Calculated properties

RPBE gives the Σ11 (113)[1-10] symmetric tilt grain boundary in fcc Cu (elongated perpendicular to the interface at 0 K, in-plane lattice constrained, 22-site bicrystal, least width 2.5 Å, interfaces separated by 12 Å, 450 eV cutoff) (remark: not checked against measurements; usually a few % past an instability) a theoretical tensile strength from the maximum of the normal stress–strain curve of 17.0 GPa.

r²SCAN gives the recoil ejection of F from the surface of initially bare TiN(100), then modified (added F: 16.8 per nm²) (kick along the outward normal to the F atom, which has 1 F-Ti bond to the surface and is outermost, 0.71 nm² cell at 0 K) (remark: not checked against measurements) a frozen-geometry removal energy E_rem of neutral F of 5.58 eV.

r2SCAN+rVV10 predicts that HCOOH adsorbed on SiOCH, modeled as methylated amorphous SiO2 with 2.8 Si-CH3 and 1.4 OH per nm² (1.45 nm² supercell) (remark: one patch of a glass that a learned potential made; the slab may have a lower form) has a nearest-neighbour distance from the molecule's O to surface H of 1.80 angstrom, a nearest-neighbour distance from the molecule's H to surface O of 2.13 angstrom and a sum of the Bader net atomic charges over the adsorbed molecule of 0.01 e.

PBE0-D3(BJ)/SMD//B3LYP-D4 with 12 explicit outer waters gives the substitution of C3H4N2 for H2O in aqueous [Fe(H2O)6]²⁺ to form [Fe(C3H4N2)(H2O)5]²⁺ (ligand, in any protonation state: pyrazole) (remark: the same calculation in ωB97M-V/SMD missed its lab check; the method's mean absolute error on like measurements is 2.2 log units) a log10 of the association constant at 25 °C of 3.0.

PBE0-D3(BJ) gives the gas-phase reaction NiF2 → NiF + F a ΔrH(298 K) of 485.4 kJ/mol and a ΔS_rxn (298 K, 1 bar) of 128 J/(mol K).

r²SCAN predicts that interstitial hydrogen in amorphous indium gallium zinc oxide (In:Ga:Zn = 2:2:1) (total charge -1, r(In–H) = 1.75 Å, r(H···O) = 2.50 Å to the nearest O) (remark: a learned potential made the glass; this method's wavenumbers just missed their lab check) has a highest hydrogen mode frequency, harmonic of 1683 cm^-1 and a Bader atomic charge of H of -0.38 e.

ωB97M-V//r2SCAN+rVV10 gives the reaction Ni* + 2 Cl* + 2 PMe3(g) → NiCl2(PMe3)2(g) at the added Ni atom (originally bonded to 4 Cl) on NiCl2(10-14) with an extra NiCl2 formula unit (1.44 nm² surface cell) (remark: not checked against measurements; another spin state is close in energy) a ΔE_rxn per atom removed (overall reaction) of -1.43 eV.

transition-state theory on r2SCAN+rVV10 gives one Kr atom in Si36F8O68 model of FSG (SiOF) containing 7 atom % F (in the limiting constriction of one cell, whose centre lies 2.34 Å from the nearest atom of the undistorted network, shortest contact 2.87 Å for Kr···F) (remark: not checked against measurements; the glass is a bond-switching model; may hold only below about 10^5 Pa; uncertain by an order of magnitude or more; a real film may be far more permeable) a base-10 logarithm of the gas permeability of that cell in mol/(m·s·Pa) at 25 °C in the dilute limit of -22.5.

PBEsol gives polar o-HfO2 with 3.12% of the cations replaced by Sn (σ = 0, Hf31SnO64 SQS (one configuration), monodomain, direction 1 = longest axis, direction 3 = +P defined from the fluorite structure) (remark: not checked against measurements) a piezoelectric strain constant d33 of -2.2 pm/V, a piezoelectric strain constant d31 of -3.2 pm/V, a piezoelectric strain constant d32 of -1.7 pm/V, a piezoelectric strain constant d15 of -3.0 pm/V, a piezoelectric strain constant d24 of 7.0 pm/V and an effective thin-film piezoelectric constant d33,f, clamped in plane, along c of -3.69 pm/V.

transition-state theory on HSE06-D3(BJ)//r2SCAN+rVV10 gives the reaction N-H* + Ru(tmm)(CO)3 → N-Ru(CO)3(tmm·H)* (Ru(tmm)(CO)3 = tricarbonyl(trimethylenemethane)ruthenium) at a full inhibitor layer of benzoic acid (bound by PhCOOH + NH2* → C7H5O2* + NH3; 4.3 per nm²) on amorphous Si3N4, surface groups: 4.3 NH2/nm² + 4.3 NH/nm² (supercell area 1.16 nm², p_gas = 10 Pa) (remark: not checked against measurements; from a constrained structure, not a true saddle; its edge-sharing tetrahedra may be unusually reactive; one patch of a glass that a learned potential made; the final products' energy is unknown; the slab has a lower form; with estimated vibrations) a lg(r_net / s⁻¹) per site, competing pathways excluded, T = 150 °C of -58.2, a lg(r_net / s⁻¹) per site, competing pathways excluded, T = 250 °C of -47.2 and a lg(r_net / s⁻¹) per site, competing pathways excluded, T = 350 °C of -39.7.

HSE06 gives an O vacancy in amorphous InGaZnO4 of low density (4.75 g/cm³) (168-atom sample no. 6) (remark: a learned potential made the glass; not checked against measurements; the RPA puts such levels lower in energy) a (+2/0) charge transition level below the conduction band minimum, between the most stable site of each charge state of 0.15 eV.

scalar-relativistic CCSD(T) predicts that the Ag–Te pair (neutral atoms, isolated) (pair energy minus the sum of the isolated-atom energies, lowest state found) (remark: not checked against measurements) has an interatomic potential energy U(r) at r = 0.9 Å of 436.1 eV, an interatomic potential energy U(r) at r = 1 Å of 280.2 eV, an interatomic potential energy U(r) at r = 1.1 Å of 178.5 eV, an interatomic potential energy U(r) at r = 1.2 Å of 113.5 eV, an interatomic potential energy U(r) at r = 1.3 Å of 72.48 eV and an interatomic potential energy U(r) at r = 1.4 Å of 46.05 eV.

ωB97X-D3(BJ) gives gaseous MoCl2(OEt) (name: dichloro(ethoxo)molybdenum) a zero-point vibrational energy (ZPVE) of 1.992 eV.

transition-state theory on ωB97M-V//r2SCAN+rVV10 predicts that the reaction [I]* + HfCp(NMe2)3 → NMe2* + [I]Hf(C5H5)(NMe2)2 (HfCp(NMe2)3 = (cyclopentadienyl)tris(dimethylamido)hafnium) at a full inhibitor layer of iodoethane (bound by EtI → C2H5* + I*; 1.7 per nm²), less one molecule per cell, on amorphous HfO2 surface bearing 6.7 OH groups per nm² (supercell area 1.19 nm², p_gas = 10 Pa) (remark: not checked against measurements; one patch of a glass that a learned potential made; with estimated vibrations) has a log k (base 10, k in s⁻¹) for the surface reaction from the adsorbed state at 250 °C of -5.1.

transition-state theory with Eckart tunneling on ωB97M-V//ωB97X-D3(BJ) gives the gas-phase reaction MoOF4 + Si(OOH)(OSiH3)3 → MoO(OOSi(OSiH3)3)F3 + HF (second reactant: a molecular model of a hydroperoxide; surface modeled: silica) (remark: not checked against measurements; another of the model's groups binds in the highest saddle, which may lie too low) a high-pressure-limit log₁₀(reaction efficiency per collision) at 100 °C of -11.3, a high-pressure-limit log₁₀(reaction efficiency per collision) at 200 °C of -10.5, a high-pressure-limit log₁₀(reaction efficiency per collision) at 300 °C of -10.0 and a high-pressure-limit log₁₀(reaction efficiency per collision) at 400 °C of -9.6.

r2SCAN+rVV10 gives HBr on (1×1)-H/Co(0001), H at fcc sites (not dissociated, surface concentration 1.19E14 cm-2) a surface distortion energy of 0.00 eV, an E(adsorbate in adsorbed geometry) − E(relaxed free adsorbate) of 0.00 eV, an adsorbate-surface interaction energy E_int at the adsorbed geometry of -0.19 eV, a nonlocal correlation contribution to the adsorption energy (dispersion) of -0.12 eV, a ΔZPVE upon adsorption of 0.01 eV and a highest normal-mode wavenumber of the adsorbate in the harmonic approximation of 2537 cm^-1.

ωB97M-V//r2SCAN+rVV10 with a CCSD(T) cluster correction gives the reaction NH2* → NH* + H* (decomposition of an adsorbed fragment; the group's H moves to a surface Si atom that is two bonds from its site) at two neighbouring top atoms (Si-NH2 and bare Si) on 4H-SiC (0001) surface with the remaining sites H-covered (0.98 nm² surface cell) (remark: not checked against measurements) a ΔE_rxn of 1.05 eV.

r2SCAN+rVV10 gives Be and Ge co-doped wurtzite AlN (4.17% and 4.17% of cation sites, respectively) (zero external stress, random alloy modelled by one Al44Be2Ge2N48 SQS, no domain walls) (remark: this method missed its lab check) a piezoelectric strain constant d33 of 4.8 pm/V, a piezoelectric strain constant d31 of -2.0 pm/V, a piezoelectric strain constant d15 of -2.4 pm/V and an effective thin-film piezoelectric constant d33,f, clamped in plane, along c of 3.75 pm/V.

PBE0-D3(BJ) predicts that gaseous InH2(iPr) has a molecular dipole moment of 0.84 D, a highest occupied molecular orbital (HOMO) energy of -6.78 eV, a computed HOMO–LUMO gap of 5.17 eV, a ZPE of 272.1 kJ/mol, a S°(298 K) of 357 J/(mol K) and an ω of the strongest IR band (harmonic) of 1771 cm^-1.

r2SCAN-D4//ωB97X-D3(BJ) predicts that gaseous HfCl3Br (name: bromotrichlorohafnium) (remark: not checked against measurements) has a vertical ionization potential of 10.76 eV, an IE_ad of 10.74 eV, a vertical electron affinity (VEA) of 0.56 eV, an electron affinity (adiabatic) of 1.16 eV and a negative-ion vertical detachment energy of 2.29 eV.

ωB97X-D3(BJ) predicts that gaseous Al(C5Me5)⁺ (doublet, cation of: (pentamethylcyclopentadienyl)aluminium) has a zero-point vibrational energy (ZPVE) of 6.119 eV.

r2SCAN molecular dynamics gives a recoil event initiated on the oxygen sublattice of alumina (corundum-type, 190-atom simulation cell at 0 K, primary knock-on atom bonded to 4 Al, launched ~3° off [0001] and 49° off the vector to a bonded neighbour, aimed to miss the O atom 4.3 Å ahead by 0.3 Å) a largest single-atom E_kin excluding the struck atom, following a recoil of 11.9 eV of 1.6 eV, a largest single-atom E_kin excluding the struck atom, following a recoil of 14.3 eV of 2.2 eV, a largest single-atom E_kin excluding the struck atom, following a recoil of 17.2 eV of 2.9 eV, a largest single-atom E_kin excluding the struck atom, following a recoil of 20.6 eV of 3.7 eV, a largest single-atom E_kin excluding the struck atom, following a recoil of 24.8 eV of 4.0 eV and a largest single-atom E_kin excluding the struck atom, following a recoil of 29.7 eV of 3.4 eV.

ωB97M-V//ωB97X-D3(BJ) predicts that the fragmentation of gas-phase SiF3(NH2)⁺ to NH2⁺ and neutral SiF3 (remark: not checked against measurements) has a dissociation energy (T = 0 K) of 5.58 eV.

transition-state theory on ωB97M(2)//PBE0-D3(BJ) with Lindemann falloff gives the gas-phase reaction Al(CH3CH(CH2)CH3)F2 → Al(CH3)F2 + CH3CHCH2 (remark: the same calculation in ωB97M-V missed its lab check on main-group rates) a log10 of the rate constant in s⁻¹ at 300 °C in 100 Pa of N2 of -1.8.